* zinc-blende GaP, Si–Mg defect pair (Si_Ga–Mg_Ga), charge 0, Cs symmetry, local vibrational mode: the 2nd highest of 4 found about its light atoms: PBEsol at r2SCAN's lattice harmonic vibrational frequency (64-site supercell, single k-point) 444 cm-1
* isolated slab with 8 metal-atom layers built from bulk P21/c Hf0.5Zr0.5O2 in the (011) orientation, Hf and Zr in alternate planes, with 1 HF taken up on each face per 38 Å² cell: r2SCAN+rVV10 (remark: not checked against measurements) surface energy σ (mean of both faces, relative to the crystal and free HF at 0 K) 0.63 J/m2, E_rel w.r.t. monoclinic P21/c bulk and HF(g) at 0 K 184.9 meV per cation, E_ads per HF on the clean slab (negative if exothermic) -2.951 eV
* a-In–Ga–Zn–O with cation ratio In:Ga:Zn = 1:4:1, O atom (bonded to 3 Ga and 1 Zn; 3.94 Å from the defect) at interstitial H (charge -1; as a hydroxyl; nearest metals Ga at 2.3 Å, Ga at 2.5 Å, Ga at 2.5 Å, Ga at 2.9 Å and In at 3.3 Å): LAK on r2SCAN geometries (remark: such values missed their lab check; a learned potential made the glass; metals trap two of the electrons, and in HSE06 such forms are almost never as stable as charge +1; includes a lasting rearrangement of the glass) ¹⁷O C_Q 3.01 MHz
* Si–O bond cleavage in Si(OH)2F-OSi(OH)3 (a cluster model of SiO2) by F⁻ in aqueous solution, 4 further explicit waters, etchant at 1 mol/L, associative path: LC-ωPBE-D3(BJ)/SMD//B3LYP-D4 (remark: this method missed its lab check; the change with temperature is unreliable) common logarithm of the transition-state theory (TST) rate per bond per second in 1 molar etchant at 80 °C 2.6
* Ru (space group P63/mmc), Si_Ru-C_i pair, 96-site supercell, 4.50 Å apart, sharing 1 host neighbour, C beside 6 Ru: DFT (r2SCAN) (remark: not checked against measurements; the interaction reaches far, so further shells and periodic images may matter) pair binding energy (positive when binding is favorable) 0.133 eV
* α-AlF3 (11-20) surface, ligand transfer F* + TiCl4 → Cl* + TiFCl3, which hands Cl to a top Al atom (originally bonded to 5 F), 1.39 nm² cell: ωB97M-V//r2SCAN+rVV10 (remark: r2SCAN+rVV10 missed its lab check on barriers; a higher saddle may lie on the way; a lower path may exist; a more strongly bound state lies off this path) overall activation energy with desorption included, taken as the largest climb from any state to a later one 1.64 eV
* 4H-SiC (space group P63mc), Si–Si defect pair (Si_C–Si_C), in its lowest form at each charge: hybrid DFT (HSE06) (remark: not checked against measurements) defect relaxation volume in charge state +2 at E_F = E_VBM 26.4 Å^3, Ω_rel for q = +2 with E_F at the conduction-band minimum 27.2 Å^3, formation energy shift per percent of tensile biaxial (001) strain, q = +2, at E_F = E_V -594 meV/%, minimum ∂E_form/∂ε over orientations, uniaxial tension along [100] with lateral relaxation, charge state +2, Fermi level at E_v -344 meV/%, upper limit over orientations of the formation energy vs. tensile strain slope, uniaxial stress along [100], charge +2, Fermi energy at the valence band edge -17 meV/%
* 2H-MoS2 (space group P63/mmc), Ta on Mo's site next to interstitial H, 2H polytype, at the measured lattice, charge 0, atom: S with 2 Mo at 2.42 Å and 1 Ta at 2.43 Å, 2.4 Å from the defect: r2SCAN ΔSCF (remark: such values missed their lab check, which had only other elements) S 2p core-level binding energy shift from the defect-free crystal -0.21 eV, initial-state component of the sulfur 2p XPS chemical shift, referenced to the defect-free host -0.28 eV, final-state relaxation contribution to the S 2p BE shift from the perfect-lattice value 0.07 eV
* first transition state in the aqueous cleavage of the Si-N bond of Si(OPO(OH)2)(OH)2-NHSiH3 (a cluster model of nitride in phosphoric acid) by HF2⁻ with NH4⁺, 3 further explicit waters, etchant at 1 mol/L, its parts already together, associative path; at this point: Si-F forms and H transfer: ωB97M-V/SMD//B3LYP-D4 Si-N Wiberg bond order (bond to the leaving group) 0.52, intrinsic atomic orbital partial charge on the central silicon atom 1.90 e, IAO partial charge of the leaving nitrogen atom -0.96 e, Wiberg index for the partially formed Si-F bond 0.16
* F/a-SiO2 at 4.1 F atoms nm⁻², C atom (bonded to 2 H and 2 C; C-C 1.52 Å) of intact adsorbed BuPO3H2, coverage 0.69 per nm²: r2SCAN on r2SCAN+rVV10 geometries (remark: one small patch, and a learned potential made the glass; the surface is metastable, as it has a lower form) C Bader charge (ground state) 0.04 e, Bader charge of C with the core hole (hole charge included) -1.05 e, adsorbate Bader electron gain in the core-hole state (overstates charge transfer) 0.05
* single aluminum adatom at the B-type step edge, with its triangular microfacet, on zinc (0001): r2SCAN+rVV10 (remark: this method missed its lab check on barriers; the adatom is metastable, as it's lower once it enters or rearranges the surface) energy barrier for hops parallel to the step, at its lower edge 0.207 eV, interlayer diffusion barrier by the exchange (push-out) mechanism, from the upper step edge 0.001 eV
* SiH4* → SiH3* + H* on Co/Si-terminated CoSi(100) with 1.9 Cp/nm² preadsorbed, 1.56 nm² cell: r2SCAN+rVV10//rev-vdW-DF2 (remark: not checked against measurements; the slab's lower magnetic state isn't used) energy of reaction with all species adsorbed separately -0.50 eV
* hydroxylated anatase TiO2(001) with 4.7 terminal OH/nm², reaction OH* + phenol → OPh* + H2O (surface group's replacement), 1.28 nm² cell: RPBE//r2SCAN+rVV10 (remark: not checked against measurements) ΔE_ads before reaction (negative if bound) -0.01 eV, ΔE_rxn from the separated reactants to the separated products 0.39 eV, product-complex energy relative to the separated reactants (products adsorbed, not yet desorbed) 0.85 eV, E_des (product) -0.46 eV
* single-layer WSe2, one impact of a neutral 25 eV H atom, incident along the normal, on a line that passes 0.51 Å from Se at the top and 1.48 Å from W 1.7 Å below the top, slab at 0 K, depths below the host's highest atom, negative above it: r2SCAN molecular dynamics (remark: the pseudopotentials make the closest collision's repulsion too low; one trajectory, not a mean) kinetic energy of the substrate at t = 6.2 fs 0.50 eV, kinetic energy of the substrate at t = 7.4 fs 0.59 eV, kinetic energy of the substrate at t = 7.7 fs 0.84 eV, kinetic energy of the substrate at t = 8.9 fs 1.60 eV, kinetic energy of the substrate at t = 10.8 fs 1.58 eV, kinetic energy of the substrate at t = 13.6 fs 1.49 eV
* (-111)-oriented monoclinic HfO2 with a bare surface, band of the antisymmetric Si-C stretch of CH3 bonded to Si (mixed with the rock of CH3 bonded to Si; skeletal bend at Si bonded to two C, N and O; one mode per cell) at the reacting site after the step SiMe2(NMe2)2 → SiMe2(NMe2)* + NMe2*, 1.3 nm² cell: r2SCAN+rVV10 (remark: the product may have lower forms) average interatomic distance in the bonds that stretch 1.851 angstrom, bond-parallel Cartesian force constant k_∥ between the two bonded atoms 15.7 eV/Å², band composition (share of the assigned motion) 57 %
* the aqueous cleavage of the Si-N bond of Si(CH3)(OH)2-NHSiH3 (a cluster model of SiCN) by water (helped by NH3), 3 further explicit waters, etchant at 1 mol/L, associative path: B3LYP-D4/C-PCM (remark: this method missed its lab check; ωB97M-V's Si-N barriers are far below those from measured etch rates) Gibbs free energy rise ΔG (25 °C, between the two barrier-defining points of ωB97M-V) 89.1 kJ mol⁻¹
* Al(CH3)2 adsorbed on Al-terminated RuAl(100) precovered with 6.5 CH3 per nm², 1.07 nm² cell: optB88-vdW//rev-vdW-DF2 (remark: the same calculation in rev-vdW-DF2 missed its lab check on clean surfaces; the layer rearranges into a higher form than its reference, and a lower one may exist; an adsorbed state may be short-lived) E_f [reference phases: Al(s), CH4(g), H2(g)] 1.35 eV, change in adsorption energy relative to the clean surface (positive = weaker binding) 0.65 eV
* free-standing wurtzite (P6_3mc) ZnO(0001) slab with 7 cation layers, 2×2 cell, with 2 × (OH⁻ added on the positive face and H⁺ added on the negative face), doped with 1 Be for Zn per 36 Å² cell, dopants in the outermost cation layer at the polarization's positive face: one-shot HSE06 on r2SCAN+rVV10 orbitals and geometries (remark: the same calculation in r2SCAN+rVV10 missed its lab check) Be segregation energy relative to the film centre, negative when favourable -0.299 eV per Be
* hydrogenated amorphous silicon carbide (SiC:H) with 42% H (modelled as Si40C44H60), reaction Si-H + HBr → Si-Br + H2 of one molecule with one Si-H bond, at one 1.48 Å bond picked as typical, with the attacked Si bonded to 1 H and 3 C, and the leaving H to 1 Si: PBE0-D3(BJ) on r2SCAN+rVV10 geometries (remark: the same calculation in r2SCAN+rVV10 missed its lab check on reaction energies; the glass is a bond-switching model) final-state energy relative to the free reactant molecule and pristine glass (by-product in the gas phase, negative if exoergic) -0.45 eV
* beta-Ga2O3, H–Ti defect pair (H_i–Ti_Ga), on the Ga site with 6 O neighbours at a mean 2.00 Å, net spin 0 μB at charge +2 and 1 μB at charge +1, in a metastable form at charge +1: DFT (r2SCAN) (remark: the pair isn't bound at some charges; such energies were too low in their lab check) vertical photoionization energy for electron emission from charge state +1 1.33 eV
* monoclinic ZrO2 (space group P21/c), N–F defect pair (N_O–F_O), charge +1, spin 1/2, on the O site with 3 Zr at a mean 2.09 Å and the O site with 3 Zr at a mean 2.09 Å, about C1 symmetry, nucleus: O with 3 Zr at 2.04 to 2.18 Å, 2.73 Å from the atom with the most spin: hybrid DFT (HSE06) (remark: this charge is never the stable one; the sign means little, as η is near 1) oxygen-17 quadrupole coupling constant (QCC) -0.78 MHz, EFG asymmetry parameter η 0.90
* zinc-blende InP, H–vacancy defect pair (H_i–Vac_P), charge +2, C3v symmetry, local vibrational mode: the highest of 2, mainly a stretch of In-H: HSE06 at r2SCAN's lattice harmonic vibrational frequency (64-site supercell, single k-point) 1374 cm-1
* thermal ALD of Cu on Cu(111) from [Cu(iPr-amd)]2, then AlH3(N(CH3)3), doses: 10 Pa for 2 s then 100 Pa for 10 s, with 5 s purges, iPr-amd: N,N'-diisopropylacetamidinate: a mean-field microkinetic model on r2SCAN+rVV10//rev-vdW-DF2 (worse than guessing on published processes) (remark: this model missed its lab check; the precursor already loosens a ligand as it lands; the model has no sink for the precursor's carbon, so any that stays limits growth; unlimited, CVD-like growth from an endless supply of gas, off the film's composition, with solid C favoured; the co-reactant alone keeps depositing its own metal) net Cu GPC at 300 °C 110000 atoms/nm², net Cu GPC at 400 °C 200000 atoms/nm²
* ZrSi2 (space group Cmcm), Pt-for-Zr substitution (Pt_Zr), rich limits set by the pure elements or spontaneous vacancies, ignoring other compounds: RPBE on r2SCAN geometries (remark: not checked against measurements) dissolution energy of Pt from bulk Pt (Zr-rich) 2.07 eV, dissolution energy of Pt from bulk Pt (Si-rich) 0.41 eV